* clean (1̄11) face of HfO₂ in the monoclinic phase, surface Hf atom (bonded to 6 O, and to O of the adsorbate; 1.4 Å below the adsorbate-free surface's top heavy atom; one of 2 alike) beside reacted CF3COOH (split into C2F3O2 (on Hf) and H (on O)), coverage 0.76 per nm²: r2SCAN ΔSCF on r2SCAN+rVV10 geometries (remark: its lab check passed, but had no case like this; other products may be lower; less sure for a transition metal in a compound) Hf 4f7/2 core-level shift with respect to the substrate line 0.03 eV, Hf 4f7/2 BE shift from the substrate line (initial-state part only) -0.06 eV, Hf 4f7/2 final-state shift vs. the substrate line 0.09 eV